Task: estimate the rev-vdW-DF2 result for an ordered monolayer of the carboxylic acid C7H6O2 (R-COOH → RCOO* + H*, R = phenyl, H* on a surface anion) on clean wz-ZnO(101̄0) surface (2.98 molecules/nm², 1 per cell) (remark: not checked against measurements).
Answer: ΔE_rxn per molecule (vs uncoated surface + gas, negative if favourable) -2.62 eV and energy change per unit area on reaction of the gas with the uncoated surface (negative if energy is released) -7.8 eV/nm²

Q: What does r2SCAN give for an O atom (bonded to 2 In and 2 Ga; to 2 In and 1 Ga without the defect; 2.70 Å from the defect) at interstitial H (charge -1; as a hydroxyl; nearest metals Ga at 2.4 Å, Ga at 2.6 Å, In at 2.7 Å, Ga at 2.9 Å and In at 2.9 Å) in amorphous In-Ga mixed oxide with a molar In-to-Ga ratio of 1:2 (remark: not checked against measurements; a learned potential made the glass; metals trap two of the electrons, and in HSE06 such forms are almost never as stable as charge +1; includes a lasting rearrangement of the glass; without the cell's charged background, about 0.2 eV higher per unit of positive charge; with the core hole its sign may differ)?
A: The ΔEB(O 1s, initial state) with respect to the pristine-film O average is -0.12 eV and the initial-state contribution to the O 1s binding energy shift, referenced to the same atom with no defect present is 0.50 eV.

Q: What does HSE06 ΔSCF on r2SCAN geometries give for Si on Y's site next to a vacancy of O in cubic Y2O3 [Ia-3] (charge -3, on the Y site with 6 O at 2.25 to 2.33 Å, atom: Si with 1 O at 1.77 Å and 4 Y at 2.82 to 2.99 Å, part of the defect) (remark: such values missed their lab check; the frozen core may make Si's shifts 10 to 20% too large)?
A: The Si 2p XPS chemical shift vs. Si on the Y site (q = +1) is -5.23 eV.

Q: What does r2SCAN+rVV10 give for the band of the bend of OH bonded to Si (the highest in wavenumber of 3 such; one mode per cell) on amorphous SiO₂ with a surface OH density of 4.1 nm⁻² (lateral cell size 1.5 nm²) (remark: not checked against measurements; one small patch, and a learned potential made the glass)?
A: The out-of-plane IR intensity per cell is 30 km/mol.

Task: estimate the B3LYP-D4/C-PCM with no outer waters result for [GeCl₂(H₂O)](aq) (singlet trigonal-pyramidal species).
Answer: distance from the most positive H to its bonded O atom 0.975 Å, ZPVE 69.9 kJ/mol and germanium coordination number (CN) 3

Q: What does r2SCAN+rVV10 give for the reaction Al* + 3 F* + NMe3(g) → Al vacancy + AlF3(NMe3)(g) at a top Al atom (originally bonded to 3 F and 3 O) on fluorinated α-phase Al₂O₃(0001) with 10.2 F per square nanometre (restructured surface, 1.37 nm² supercell) (remark: not checked against measurements; the surface has many rebuilt forms, and lower ones may exist)?
A: The ΔE_rxn per atom removed (overall reaction) is 2.67 eV.

Q: What does DD-RSH-CAM give for a lithium-for-hafnium substitution in HfO₂ [#137] (remark: not converged with the cell's size)?
A: The ε(+1/+2) − Ev is 1.53 eV, the Ec − ε(+1/+2) is 5.82 eV, the ε(-1/+1) − Ev is 2.34 eV, the Ec − ε(-1/+1) is 5.01 eV, the ε(-3/-1) − Ev is 2.42 eV and the Ec − ε(-3/-1) is 4.93 eV.

Task: estimate the r2SCAN+rVV10 result for the ligand transfer F* + Sn(acac)2 → acac* + SnF(acac), which hands acac to the added Hf atom (originally bonded to 6 F) on HfF₄(100) + 1 HfF₄ unit (lateral cell area of 1.52 nm²) (remark: this method missed its lab check on barriers; a lower path may exist).
Answer: intrinsic barrier from the adsorbed state 0.08 eV, energy of the transition state relative to the isolated reactants -1.60 eV and reverse barrier from the adsorbed products 0.95 eV

Task: estimate the r2SCAN + T-matrix and Boltzmann transport result for nickel in an interstitial position in beta-Ga₂O₃ [#12] (q = +2, S = 2/2, n_def = 1×10²⁰ cm⁻³, without phonon–carrier scattering, orientational average) (remark: this method missed its lab check on dopants that give free carriers; the defect's scattering is probably a little low; leaves out scattering by the defect's spin or reorientation; probably a little high, from the phonon mesh).
Answer: κL reduction at 300 K 25 % and defect-induced thermal resistivity at 300 K 17 m K/kW

Q: What does optB88-vdW//rev-vdW-DF2 give for cyclo[CH₂CHCHCHCHCHCHCH]* → cyclo[CCHCH₂CHCHCHCHCH]* + H* on Rh(100) (remark: the same calculation in rev-vdW-DF2 missed its lab check)?
A: The energy barrier for the surface reaction from the adsorbed initial state is 0.79 eV.

Q: What does HSE06 give for N on O's site next to Zn on In's site in bixbyite In2O3 [Ia-3] (charge +2, spin 1, on the In site with 6 O at a mean 2.19 Å, about C1 symmetry, nucleus: In with 5 O at 2.09 to 2.18 Å, 2.68 Å from the atom with the most spin)?
A: The e²Qq/h of ¹¹⁵In is 302 MHz, the EFG asymmetry (Vxx − Vyy)/Vzz is 0.15, the net unpaired spin inside the atomic Voronoi polyhedron is 0.015 electrons, the s-orbital spin population in the atom's PAW sphere is -0.001 electrons, the spin-up minus spin-down p occupation in the atom's PAW sphere is 0.004 electrons and the atomic d spin population ρd (PAW sphere) is 0.006 electrons.

Task: estimate the r2SCAN+rVV10 result for a free-standing (101) film of 5 cation layers cut from tetragonal (P42/nmc) ZrO2 (indexed on a 3.6 × 3.6 × 5.2 Å cell, at +3% biaxial strain, bare) (remark: not checked against measurements; it may have no barrier to the lower form; only metastable).
Answer: diagonal component of the surface stress tensor along the 7.41 Å cell edge (tension positive) 2.35 N/m, tension-positive surface stress at right angles to the cell's 7.41 Å side 2.02 N/m and magnitude of the surface stress fxy (x along the 7.41 Å cell edge) 1.87 N/m